1. SiC in F-43m, antiphase boundary with (110) as its boundary plane, after in-plane rigid-body translation from the ideal structure, 3% compressive strain normal to the plane, including work against the constant stress: DFT-r2SCAN (remark: not checked against measurements) planar fault energy 2409 mJ/m²
2. gas-phase unimolecular decomposition of the ZnCl(OSiH3) cation to Zn(OSiH3) + Cl⁺: ωB97M-V//ωB97X-D3(BJ) (remark: not checked against measurements) dissociation energy at 0 K 7.13 eV
3. SnF4 (001) surface, reaction Sn(SCH3)3* + F* → Sn vacancy + SnF(SCH3)3(g) at a top Sn atom (originally bonded to 6 F), in-plane supercell area: 1.65 nm2: r2SCAN+rVV10 (remark: not checked against measurements; a state may be metastable) ΔE_des of the etch product 3.84 eV
4. low quartz (SiO2), Cr_Si, charge +1, spin 1/2, about C2 symmetry, nucleus: Cr with 4 O at 1.67 to 1.68 Å, part of the defect and with the most spin: DFT-HSE06 (remark: not checked against measurements) chromium-53 nuclear quadrupole coupling constant (NQCC) 30.7 MHz, EFG asymmetry parameter η 0.15
5. wurtzite GaN in P63mc, P_N, neutral charge state, isotropic average: r2SCAN + T-matrix and Boltzmann transport (remark: this method missed its lab check) defect concentration for a 10% reduction in lattice thermal conductivity at 300 K 1.8e+19 per cm³, defect concentration for a 50% reduction in lattice thermal conductivity at 300 K 3.1e+20 per cm³
6. aqueous cleavage of the B-N bond of B(NH2)(OH)-NHB(NH2)2 (a cluster model of boron nitride) by HF2⁻, 3 extra explicit H2O, [etchant] = 1 M, associative pathway: PBE0-D3(BJ)/SMD//B3LYP-D4 (remark: this method missed its lab check) effective activation Gibbs energy at 25 °C (maximum rise above the lowest preceding minimum, reactants included) 56.3 kJ mol⁻¹, decadic logarithm of the Eyring–Polanyi rate per bond in s⁻¹ at 25 °C with etchant at 1 mol dm⁻³ 2.9
7. a-InGaZnO4 at a low density of 4.75 g/cm³, 15 O atoms (those within 4 Å of the defect) at an O vacancy holding one H (charge -1; as H on metal; the missing O was bonded to 2 In, 1 Ga and 1 Zn; nearest metals Zn at 2.1 Å, Ga at 2.2 Å, In at 2.6 Å, Ga at 3.2 Å and In at 3.2 Å): DFT-r2SCAN (remark: not checked against measurements; a learned potential made the glass; it may ionize in a larger cell; metals trap two of the electrons, and in HSE06 such forms are almost never as stable as charge +1; includes a lasting rearrangement of the glass; without the cell's charged background, about 0.2 eV higher per unit of positive charge) initial-state contribution to the mean oxygen 1s binding-energy shift from the same atoms in the absence of the defect 0.02 eV
8. 4H-SiC (P63mc) with a substitutional Te concentration of 3.0×10²¹/cm³ (6.25% of Si lattice sites), neutral dopants periodically arranged on quasi-cubic sites (4 C neighbors, C_s symmetry), undoped lattice constants from r2SCAN, SOC omitted: TASK on r2SCAN geometries (remark: not checked against measurements; its carriers are neither clearly free nor bound) doping-induced shift of the lowest sublevel of the split valence band edge -0.204 eV, SW of the lowest VBM sublevel 17 %, change in energy with doping of the next-to-lowest level arising from valence band edge splitting -0.118 eV, spectral weight of the second-lowest VBM-derived level 74 %
9. hydroxylated monoclinic ZrO2(-111), with 4.5 bridging OH per nm², reaction Ru(tmm)(CO)3 → Ru(tmm)(CO)2* + CO (Ru(tmm)(CO)3 = tricarbonyl(trimethylenemethane)ruthenium) at a full inhibitor layer of acetic acid (bound by AcOH + OH* → C2H3O2* + H2O; 4.5 per nm²), 1.33 nm² cell, gas at 10 Pa: transition-state theory on rev-vdW-DF2//r2SCAN+rVV10 (remark: not checked against measurements; from a constrained structure, not a true saddle; with estimated vibrations) log10 of the rate constant from the adsorbed state in s⁻¹ at 250 °C -22.4
10. H adsorbed on clean Ge(100)-p(2×2) with tilted dimers, 3.1 atoms/nm², reaction 1/2 H2(g) → H(surface), in-plane supercell area: 1.28 nm2: (RPA+rSE)@PBEsol//r2SCAN+rVV10 (remark: r2SCAN+rVV10 missed its lab check on metals) ΔE_r averaged over coverage from 0 to this value -0.56 eV
11. Cp adsorbed on Si-terminated PtSi(011) (axes b < a < c): optB88-vdW//rev-vdW-DF2 (remark: the same calculation in rev-vdW-DF2 missed its lab check) formation energy referenced to gas-phase CH4 and H2 4.82 eV
12. Ru(tmm)(CO)3 adsorbed on Ru(0001) precovered with 5.0 O per nm², 1.59 nm² cell, tmm: trimethylenemethane: rev-vdW-DF2 (remark: this method missed its lab check on clean surfaces) energy of adsorption (negative = exothermic) -2.58 eV